Simulation summary

| Compound | Symmetry | System | Method | Remark | Result |
|---|---|---|---|---|---|
| cubic boron arsenide | - | In atom occupying a B lattice site, neutral charge state | hybrid DFT (HSE06) | from a small supercell, whose images affect the defect strongly | nearest-neighbor In–As distance (4 As atoms) 2.40 angstrom; In–As bond-stretching stiffness for each of the 4 As atoms closest to In 13.7 eV/Å² |
| bare W(110) | - | reaction HfCl4 → HfCl3* + Cl* at a full inhibitor layer of benzaldehyde (bound by benzaldehyde → C7H5O* + ½ H2; 2.0 per nm²), 1.48 nm² cell | r2SCAN+rVV10 | not checked against measurements; from a constrained structure, not a true saddle; the inhibitors move aside, over an unknown barrier | transition-state level, with the zero of energy at the separated reactants -1.54 eV; activation energy from the adsorbed state 0.08 eV; transition-state destabilization by the inhibitor (positive if raised), inhibited minus uninhibited surface at their respective best sites 1.48 eV |
| CH<sub>3</sub>CCC(CH<sub>3</sub>)O* → CH<sub>3</sub>CCCCH<sub>3</sub>* + O* on Al/Rh-terminated RhAl(110) | - | - | rev-vdW-DF2 | this method missed its lab check | E<sub>a</sub> from the adsorbed reactant 1.02 eV; apparent activation energy relative to the gas-phase reactant -1.78 eV |
| a-InGaZnO<sub>4</sub> at a low density of 5.24 g/cm³ | - | Ga atom (bonded to 4 O at 1.81 to 1.85 Å), defect-free, melt-quenched sample 1 | HSE06 on r2SCAN geometries | such values missed their lab check; a learned potential made the glass | ⁷¹Ga quadrupole coupling C_Q (eQV_zz/h) 13.8 MHz |
| wurtzite Al<sub>0.75</sub>Sc<sub>0.25</sub>N containing 8.33 at.% boron relative to total cations | - | (0001)-oriented film at 0% biaxial strain, single Al<sub>32</sub>Sc<sub>12</sub>B<sub>4</sub>N<sub>48</sub> special quasirandom structure | DFT (r2SCAN) | not checked against measurements | unit-cell parameter a 3.210 angstrom; unit-cell dimension along the c axis 4.969 angstrom |
| SiH<sub>2</sub>N(CH<sub>3</sub>)<sub>2</sub>* → N(CH<sub>3</sub>)<sub>2</sub>* + SiH<sub>2</sub>* on the Si-terminated TiSi(210) surface (b < c < a) | - | - | r2SCAN+rVV10//rev-vdW-DF2 | the same calculation in rev-vdW-DF2 missed its lab check | E<sub>a</sub> from the adsorbed reactant 1.00 eV |
| Y in place of Hf paired with a vacancy of O at the 180° domain wall on (100) in polar orthorhombic (Pca21) HfO2 | - | with the tetragonal pattern kept and the polar layers in register, charge +1, defect at (0.5, 0, 0.5) and (0.25, -0.25, 0.75) of the non-polar parent's cell, 3-fold O site, one defect per 51 Å² of wall, wall moving with oxygen staying in its cation tetrahedron | r2SCAN on r2SCAN+rVV10 geometries | not checked against measurements; the wall slides freely from some places; the fixed cell favours places midway through a step; depends on the cell's width; a well on the path isn't counted; uncorrected for its images' field, which can attract the wall | overall energy barrier for the domain wall to pass the defect, easier direction 0.833 eV; highest overall energy barrier for domain-wall motion past the defect in the harder direction 0.954 eV |
| gas-phase reaction AlMe2(OSiH3) → AlMe(OSiH3) + Me | - | - | a collision-limit estimate on r2SCAN-D4//PBE0-D3(BJ) | not checked against measurements | upper bound on log10(k∞/s⁻¹) at 200 °C -18.4; upper bound on log10(k∞/s⁻¹) at 300 °C -12.3; upper bound on log10(k∞/s⁻¹) at 400 °C -7.9 |
| amorphous mixed oxide of indium, gallium and zinc in the atomic proportions 1:2:1 | - | H atom (neighbours Zn at 1.86 Å (which has 3 O), In at 2.09 Å (5 O); nearest O at 2.67 and 2.71 Å; H at 0.930 Å) at an O vacancy holding two H (charge +1; as H2; the missing O was bonded to 2 In, 1 Ga and 1 Zn; nearest metals Zn at 2.3 Å, In at 2.3 Å, In at 2.5 Å, Ga at 2.5 Å and In at 3.3 Å) | HSE06 on r2SCAN geometries | not checked against measurements; a learned potential made the glass; this form is never the stable one in HSE06 | ¹H isotropic hyperfine parameter a 223 MHz; smallest-magnitude eigenvalue of the ¹H hyperfine matrix 210 MHz; ¹H hyperfine coupling tensor principal component (intermediate in magnitude) 216 MHz; largest-magnitude eigenvalue of the ¹H hyperfine matrix 243 MHz |
| the fcc Cu(111) / C40 TaSi2(0001) junction | - | listed from the bottom up, matched at 13:4 surface cells, strained by up to 2.4%, each crystal's close-packed rows turned from the last one's by 14° | DFT (r2SCAN) | an idealized interface | areal Bader charge density of the bottom Cu -1.6 e/nm²; upper-TaSi<sub>2</sub> net Bader charge per unit area 1.6 e/nm² |
| gas-phase ligand exchange Pt(MeCp)(CH3)3 + Zn(C2H5)2 → Pt(C2H5)(MeCp)(CH3)2 + Zn(C2H5)(CH3) | - | - | transition-state theory with Eckart tunneling on ωB97M-V//ωB97X-D3(BJ) | not checked against measurements; a far lower saddle may exist; another path may be far faster | log10(k<sub>∞</sub>/cm³ molecule⁻¹ s⁻¹) at 100 °C -41.5; log10(k<sub>∞</sub>/cm³ molecule⁻¹ s⁻¹) at 200 °C -36.3; log10(k<sub>∞</sub>/cm³ molecule⁻¹ s⁻¹) at 300 °C -32.9; log10(k<sub>∞</sub>/cm³ molecule⁻¹ s⁻¹) at 400 °C -30.5 |
| the Σ3 (112)[1-10] symmetric tilt grain boundary in fcc Au | - | - | DFT (PBEsol) | the same calculation in r2SCAN missed its lab check; sensitive to the k-points | grain-boundary energy, γ<sub>GB</sub> 0.302 J/m^2 |
| otherwise clean Si(001)-2×1, with one C atom in the nearest like top site that isn't bonded to the site | - | reaction Cl* + H* → HCl(g) (recombinative desorption) at the two atoms of one dimer (Si-Cl and Si-H), 2.36 nm² cell | rev-vdW-DF2//r2SCAN+rVV10 | r2SCAN+rVV10 missed its lab check on barriers; no saddle was found | activation energy 2.68 eV |
| gas-phase dissociative ionization e⁻ + W(OMe)4 → W(OMe)3⁺ + OCH3 + 2 e⁻ | - | - | B2GP-PLYP-D3(BJ)//ωB97X-D3(BJ) | not checked against measurements | E<sub>th</sub> (thermochemical, 0 K) 9.49 eV |
| bare WC(0001), ending in W | - | (dimethylamino)trimethylsilane adsorbed, simulation cell cross-section 0.88 nm² | r2SCAN+rVV10 | not checked against measurements; a lower, reacted state exists | molecular ΔE<sub>ads</sub> (negative for binding) -1.31 eV |
| cubic gallium(III) arsenide (GaAs) | F-43m, No. 216 | (111) lamella of four hexagonal-stacked layers, upper and lower faces combined | DFT (r2SCAN) | - | dilatation normal to the fault plane 0.068 angstrom; fault-induced potential step ΔV (electron potential energy), crossing towards the cation face -0.002 eV |
| wurtzite beryllia | - | Mo atom occupying a Be lattice site, chemical potentials referenced to the elemental phases | hybrid DFT (HSE06) | a hybrid suits this metal reservoir poorly; not checked against measurements | formation energy ΔE<sub>f</sub> with the Fermi level at the center of the bandgap 8.80 eV; stable charge state q at midgap E<sub>F</sub> 1 e; formation energy E<sub>f</sub> of the defect with charge +4 for a Fermi level at the top of the valence band -1.34 eV; formation energy E<sub>f</sub> of the defect with charge +3 for a Fermi level at the top of the valence band -1.05 eV; formation energy E<sub>f</sub> of the defect with charge +2 for a Fermi level at the top of the valence band 0.15 eV; formation energy E<sub>f</sub> of the defect with charge +1 for a Fermi level at the top of the valence band 4.02 eV |
| OH on Mo/N-terminated β-Mo<sub>2</sub>N(001) | - | - | RPBE//rev-vdW-DF2 | the same calculation in rev-vdW-DF2 missed its lab check | E<sub>f</sub> (vs. H<sub>2</sub>O(g), H<sub>2</sub>(g)) -0.53 eV |
| aqueous Si-O scission with the HF/H<sub>3</sub>O⁺ pair as the etchant (Si(OSiH<sub>3</sub>)<sub>2</sub>(OH)-OH cluster for SiO<sub>2</sub>) | - | explicit solvation by 3 extra waters, 1 molar etchant in preassociated form, associative channel | DLPNO-CCSD(T)/CBS//B3LYP-D4 plus ωB97M-V/SMD solvation | this method missed its lab check | Gibbs free energy of the fifth transition state (Si–O bond cleavage) relative to the separated reactants at 25 °C 30.3 kJ/mol; relative Gibbs energy of the post-reaction complex (25 °C, separated reactants as zero) -4.1 kJ/mol |
| a single Rh adatom at a B step (with a triangular microfacet), with Ru in every second site of its edge, of Rh(111) | - | - | transition-state theory on r2SCAN+rVV10 with PBEsol's prefactor | this method missed its lab check on barriers; the slab's magnetism may be an artefact; the added element's arrangement is assumed; the prefactor is assumed, and may be tenfold off; only a scale, as the barrier is under 3 kT | step-edge exchange rate per path for adatom descent at 400 °C 2e+11 s⁻¹ |
| gaseous MoO2Cl2 | - | name: dichlorodioxomolybdenum | ωB97M-V without VV10//ωB97X-D3(BJ) | not checked against measurements | mean static electronic polarizability volume α′ 10.6 Å3 |
| gas-phase dissociative electron attachment e⁻ + Co(CO)(NO)(OH2) → Co(NO)(OH2)⁻ (as loosely held pieces) + CO | - | - | ωB97M-V//ωB97X-D3(BJ) | not checked against measurements; unsure, as CCSD(T) disagrees; spin-contaminated | E<sub>th</sub> (thermochemical, 0 K) 0.63 eV |
| amorphous SiO2 with 4.1 F per nm² | - | (dimethylamino)trimethylsilane adsorbed, 1.45 nm² cell | transition-state theory on optB88-vdW//r2SCAN+rVV10 | not checked against measurements; one patch of a glass that a learned potential made; the slab has a lower form | Arrhenius desorption activation energy of the intact molecule at 250 °C 0.78 eV; log10 of the rate coefficient for molecular desorption in s⁻¹ at 150 °C 8.6; log10 of the rate coefficient for molecular desorption in s⁻¹ at 250 °C 10.4; log10 of the rate coefficient for molecular desorption in s⁻¹ at 350 °C 11.6; log10 of the rate coefficient for molecular desorption in s⁻¹ at 450 °C 12.4 |
| orthorhombic SrNbO<sub>3</sub> | - | relaxed using the r2SCAN functional, a the shortest axis and b the longest | hybrid DFT (HSE06) | - | average Fermi velocity 7.64 ×10⁵ m/s |
| gas-phase ligand exchange between MoF<sub>6</sub> and SiH<sub>2</sub>Cl<sub>2</sub> to form MoHF<sub>5</sub> and SiHCl<sub>2</sub>F | - | - | transition-state theory with Eckart tunneling on PBE0-D3(BJ)//ωB97X-D3(BJ) | not checked against measurements | log10(k<sub>∞</sub>/cm³ molecule⁻¹ s⁻¹) at 100 °C -26.5; log10(k<sub>∞</sub>/cm³ molecule⁻¹ s⁻¹) at 200 °C -24.0; log10(k<sub>∞</sub>/cm³ molecule⁻¹ s⁻¹) at 300 °C -22.4; log10(k<sub>∞</sub>/cm³ molecule⁻¹ s⁻¹) at 400 °C -21.2 |
| polar orthorhombic (Pca21) Hf0.5Zr0.5O2 | - | (011) film at -2% biaxial strain, one quasi-random Hf16Zr16O64 cell, single domain, axis 1 the long one and 3 along the polarization as counted from fluorite | r2SCAN+rVV10 | not checked against measurements | piezoelectric modulus e<sub>33</sub> -1.61 C/m²; piezoelectric modulus e<sub>31</sub> -1.01 C/m²; piezoelectric modulus e<sub>32</sub> -1.47 C/m²; piezoelectric modulus e<sub>15</sub> -0.05 C/m²; piezoelectric modulus e<sub>24</sub> 0.83 C/m² |
| H interstitial in 2:1:3 (In:Ga:Zn) amorphous In-Ga-Zn oxide | - | +1 charge state, hydroxyl O coordinated to Zn (1.98 Å), In (2.17 Å) and Zn (2.18 Å), H 1.49 Å from its second-nearest O | DFT (r2SCAN) | a learned potential made the glass; this method's wavenumbers just missed their lab check | harmonic O-H stretching frequency 2751 cm⁻¹; O–H distance 1.013 angstrom; Bader atomic charge of H 0.62 e |
| homogeneous gas-phase ligand-transfer reaction MoOF<sub>4</sub> + SiH<sub>3</sub>N(CH<sub>3</sub>)<sub>2</sub> → MoO(N(CH<sub>3</sub>)<sub>2</sub>)F<sub>3</sub> + SiH<sub>3</sub>F | - | - | CCSD(T)//ωB97X-D3(BJ) | not checked against measurements | enthalpy of reaction at 298 K -91.9 kJ/mol |
| Ni in place of one Al atom in the top plane of the Al/Ni-terminated NiAl(110) surface | - | - | rev-vdW-DF2 | this method missed its lab check on pure metals | E<sub>f</sub>(Ni_Al) referenced to solid Al and FM bulk Ni 1.55 eV; E<sub>segr</sub> from a like site at 4.2 Å depth to this site (negative if exothermic) 0.47 eV |
| oxidative reaction of CH3C(O)OOH with the Ge–Ge linkage of Ge(OH)<sub>3</sub>–GeH<sub>3</sub> (a molecular model of germanium) in aqueous medium | - | 3 more waters included explicitly, 1 mol dm⁻³ etchant, oxidation proceeds stepwise | LC-ωPBE-D3(BJ)/SMD//B3LYP-D4 | this method missed its lab check | Gibbs free energy of association of the separated reactants into the reactant complex at 25 °C 20.0 kJ/mol; Gibbs energy of activation Δ‡G for TS1 measured from the isolated reactants (formation of the Ge-O bond, 25 °C) 78.4 kJ/mol; Gibbs energy of the addition intermediate at 25 °C measured from the isolated reactants 69.7 kJ/mol; ΔG(TS2) vs. separated reactants (Ge–O forming, Ge–Ge and O–O breaking, 25 °C) 142.4 kJ/mol; relative Gibbs energy of the post-reaction complex (25 °C, separated reactants as zero) -356.1 kJ/mol |
| bare Mo(110) | - | ordered monolayer of the thiol C12H26S (R-SH → RS* + ½ H2, R = dodecyl), 3.58 molecules per nm², 1 per cell | optB88-vdW on rev-vdW-DF2 geometries | not checked against measurements; noisy by about 0.05 eV | bare-substrate work function 4.85 eV |
| substitutional Mg at a top-layer Ni site of the Ni-terminated δ-Ni<sub>2</sub>Si(100) surface | - | indexed with b < a < c | BEEF-vdW on rescaled rev-vdW-DF2 geometries | the same calculation in rev-vdW-DF2 missed its lab check on pure metals; the clean slab may be magnetic; run without spin, though it may be magnetic | substitution energy ΔE<sub>sub</sub> (Mg source: solid Mg, Ni sink: bulk ferromagnetic Ni) -0.33 eV |